Calculated properties

r2SCAN on r2SCAN+rVV10 geometries gives an N atom (in C8H19MoN2O; bonded to C and Mo; accepting an H bond from O) of the adsorbed product of the step O-Mo(NtBu)2(NMe2)* + H2O → O-Mo(NtBu)2(OH)* + HNMe2 (earlier: Mo(NtBu)2(NMe2)2 binds at O-H and loses NMe2 as HNMe2) on low-cristobalite SiO2 (101) facet terminated by single silanols at 4.9/nm² (coverage 0.61 per nm²) (remark: the product may have lower forms) a N Bader charge (ground state) of -1.12 e, a Bader charge on N in the core-hole state, including the charge of the hole of -1.05 e and a ΔN_Bader of the adsorbate (core-hole state minus ground state, overestimates charge transfer) of 0.19.
DFT (r2SCAN) gives the C_{N}-V_{N} complex in β-silicon nitride (charge 0, on the N site with 3 Si at 1.73 Å and the N site with 3 Si at 1.73 to 1.74 Å, atom: N with 3 Si at 1.70 to 1.75 Å, 2.9 Å from the defect) a net Bader charge on N in the ground state of -2.32 e and a N Bader charge variation ΔQ with respect to the perfect lattice of -0.01 e.
r2SCAN on r2SCAN+rVV10 geometries gives an N atom (in C12H33HfN4; bonded to 2 C and Hf, and to Zr of the surface) of reacted Hf(NEtMe)4 (turned into C12H33HfN4 (with H from the slab, on O and Zr)) on surface-hydroxylated m-ZrO2(-111) (4.5 OH_br/nm²) (coverage 0.75 per nm²) (remark: other products may be lower) a N Bader charge (ground state) of -1.29 e, a Bader charge on N in the core-hole state, including the charge of the hole of -1.21 e and a ΔN_Bader of the adsorbate (core-hole state minus ground state, overestimates charge transfer) of 0.21.
DFT (r2SCAN) predicts that the Al_{Ga}-F_{N} complex in hexagonal gallium nitride (charge +2) has a ⟨q_Bader⟩ over 2 N atoms at 3.4 Å from the defect centre of -1.60 e, a ⟨q_Bader⟩ over 2 Ga atoms at 3.7 Å from the defect centre of 1.62 e, a ⟨q_Bader⟩ over 2 Ga atoms at 3.9 Å from the defect centre of 1.62 e, a Bader charge on a single N atom at 3.9 Å from the defect centre of -1.60 e and a ⟨q_Bader⟩ over 2 N atoms at 4.2 Å from the defect centre of -1.60 e.
DFT (r2SCAN) predicts that the B_{Al}-V_{N} complex in wurtzite aluminum nitride (P6_3mc, #186) (charge -1) has a 2-atom average QTAIM charge for the lower-valued of 2 kinds of N site 2.9 Å from the defect centre of -2.40 e, a q_Bader(N) for one atom 2.9 Å from the defect center (higher of 2 distinct values at this distance) of -2.32 e, a Bader charge on a single N atom at 3.1 Å from the defect centre of -2.40 e, a Bader charge on a single N atom at 3.2 Å from the defect centre of -2.40 e, a Bader charge on a single Al atom at 3.5 Å from the defect centre of 2.40 e and a ⟨q_Bader⟩ over 2 N atoms at 3.6 Å from the defect centre of -2.39 e.
DFT (r2SCAN) gives F on O's site in Si2N2O (Cmc21) (charge -1) a Bader charge on a single N atom at 3.1 Å from the defect centre of -2.27 e, a Bader charge on a single Si atom at 3.2 Å from the defect centre of 3.12 e, a Bader charge on a single N atom at 3.3 Å from the defect centre of -2.30 e, a Bader charge on a single O atom at 3.4 Å from the defect centre of -1.63 e, a ⟨q_Bader⟩ over 2 N atoms at 3.4 Å from the defect centre of -2.31 e and a Bader charge on a single Si atom at 3.5 Å from the defect centre of 3.12 e.
r2SCAN on r2SCAN+rVV10 geometries predicts that an N atom (bonded to 3 Ru of the surface) of adsorbed atomic N on Ru(0001)-(1×1)-H with H in all fcc hollows (coverage 0.99 per nm²) (remark: at best metastable, as a reacted form is lower; a bond of the surface opens) has a N Bader charge (ground state) of -0.73 e, a Bader charge on N in the core-hole state, including the charge of the hole of -0.84 e and a ΔN_Bader of the adsorbate (core-hole state minus ground state, overestimates charge transfer) of 1.11.
r2SCAN on r2SCAN+rVV10 geometries predicts that an N atom (in N2; bonded to N) of reacted N2O (split into N2 (on Co) and O (on Si)) on bare CoSi2(111), ending in a Si-Co-Si trilayer (coverage 0.91 per nm²) (remark: other products may be lower) has a N Bader charge (ground state) of 0.30 e, a Bader charge on N in the core-hole state, including the charge of the hole of -0.63 e and a ΔN_Bader of the adsorbate (core-hole state minus ground state, overestimates charge transfer) of 0.98.
r2SCAN on r2SCAN+rVV10 geometries predicts that a surface N atom (bonded to 4 Ta, and to Si of the adsorbate; 0.3 Å above the adsorbate-free surface's top heavy atom) beside reacted SiHMe3 (split into C3H9Si (on N) and H (on Ta)) on distorted form of the adsorbate-free c-TaN(100) surface (coverage 0.65 per nm²) (remark: the thin slab distorts; the surface is metastable, as it has a lower form; other products may be lower) has a N Bader charge (ground state) of -1.88 e and a Bader charge on N in the core-hole state, including the charge of the hole of -1.55 e.
r2SCAN on r2SCAN+rVV10 geometries gives an N atom (bonded to 2 C and Hf, and to Mg of the surface; N-C 1.46 Å, N-Hf 2.15 Å, N-surface Mg 2.29 Å; one of 2 alike) of intact adsorbed Hf(NMe2)4 on MgO(100) (clean surface) (coverage 0.71 per nm²) a N Bader charge (ground state) of -1.33 e, a Bader charge on N in the core-hole state, including the charge of the hole of -1.23 e and a ΔN_Bader of the adsorbate (core-hole state minus ground state, overestimates charge transfer) of 0.12.
DFT (r2SCAN) gives the N_{O}-H_{i} complex in IGZO (P2/m, #10) (Ga and Zn ordered in rows, charge 0, on the O site with 2 Ga at 1.90 Å and 2 Zn at 1.99 to 2.34 Å, atom: N with 1 H at 1.02 Å, 2 Ga at 1.92 Å and 1 Zn at 2.01 Å, part of the defect) a net Bader charge on N in the ground state of -1.50 e.
r2SCAN on r2SCAN+rVV10 geometries gives an N atom (bonded to H and 2 C, and to Al of the surface) of intact adsorbed HNMe2 on am-Al2O3 with a surface OH concentration of 7.2 per nm² (coverage 0.90 per nm²) (remark: one small patch, and a learned potential made the glass; the surface is metastable, as it has a lower form) a N Bader charge (ground state) of -1.25 e, a Bader charge on N in the core-hole state, including the charge of the hole of -1.23 e and a ΔN_Bader of the adsorbate (core-hole state minus ground state, overestimates charge transfer) of 0.12.
r2SCAN on r2SCAN+rVV10 geometries predicts that an N atom (bonded to N, and to Ti of the surface) of intact adsorbed N2 on TiN(100) (clean surface) (coverage 0.86 per nm²) has a N Bader charge (ground state) of -0.39 e, a Bader charge on N in the core-hole state, including the charge of the hole of -0.85 e and a ΔN_Bader of the adsorbate (core-hole state minus ground state, overestimates charge transfer) of 1.09.
r2SCAN on r2SCAN+rVV10 geometries predicts that an N atom (in C8H24N4Ta; bonded to 2 C and Ta, and to Mo of the surface; N-C 1.45 to 1.47 Å, N-Ta 2.35 Å, N-surface Mo 2.19 Å) of reacted Ta(NMe2)5 (split into C8H24N4Ta (on Mo) and C2H6N (on Mo)) on bare Mo(110) (coverage 0.89 per nm²) (remark: other products may be lower) has a N Bader charge (ground state) of -1.24 e, a Bader charge on N in the core-hole state, including the charge of the hole of -1.21 e and a ΔN_Bader of the adsorbate (core-hole state minus ground state, overestimates charge transfer) of 0.70.
r2SCAN on r2SCAN+rVV10 geometries gives an N atom (in C6H18N3Zr; bonded to 2 C and Zr; one of 3 alike) of the adsorbed product of the step Si-H* + Zr(NMe2)4 → Si-Zr(NMe2)3* + HNMe2 on H:Si0.5Ge0.5(100)-(2×1) with both atoms of every dimer singly H-terminated (coverage 0.82 per nm²) (remark: one random arrangement of the alloy; the product may have lower forms) a N Bader charge (ground state) of -1.30 e, a Bader charge on N in the core-hole state, including the charge of the hole of -1.21 e, a ΔN_Bader of the adsorbate (core-hole state minus ground state, overestimates charge transfer) of 0.21 and a difference between the highest and lowest initial-state N 1s shifts of like atoms of 0.06 eV.
r2SCAN on r2SCAN+rVV10 geometries gives an N atom (in C6H19AlN3; bonded to 2 C and Al; one of 2 alike) of reacted Al(NMe2)3 (turned into C6H19AlN3 (with H from the slab, on Si)) on Si(100)-(2×1):H with H–Si–Si–H dimers (coverage 0.85 per nm²) (remark: other products may be lower) a N Bader charge (ground state) of -1.49 e, a Bader charge on N in the core-hole state, including the charge of the hole of -1.29 e and a ΔN_Bader of the adsorbate (core-hole state minus ground state, overestimates charge transfer) of 0.16.
DFT (r2SCAN) gives the C_{O}-N_{O} complex in monoclinic hafnium oxide (P2_1/c, #14) (charge +3, on the O site with 3 Hf at 2.04 to 2.14 Å, atom: N with 1 C at 1.18 Å and 3 Hf at 2.33 to 2.77 Å, part of the defect) a net Bader charge on N in the ground state of -1.54 e.
DFT (r2SCAN) gives the Si_{B}-H_{i} complex in c-boron nitride (charge 0) a ⟨q_Bader⟩ over 3 N atoms at 1.7 Å from the defect centre of -2.26 e, a ⟨q_Bader⟩ over 3 B atoms at 1.9 Å from the defect centre of 2.19 e, a ⟨q_Bader⟩ over 3 N atoms at 2.3 Å from the defect centre of -2.20 e, a Bader charge on a single N atom at 2.5 Å from the defect centre of -2.24 e, a ⟨q_Bader⟩ over 4 B atoms at 2.8 Å from the defect centre of 2.20 e and a ⟨q_Bader⟩ over 3 B atoms at 3.3 Å from the defect centre of 2.19 e.
DFT (r2SCAN) gives N trapped at a vacancy of Al in OsAl (Pm-3m, #221) (N next to 2 Al and 3 Os, one Os atom moved from its own site to a site of Al) a q_Bader(N) of -1.67 e and a QTAIM atomic basin volume of N of 11.0 Å^3.